formula  symmetry  theory  calculated VBM–CBM gap [eV]
Rb2AuI  Cmcm  CAM-B3LYP  4.17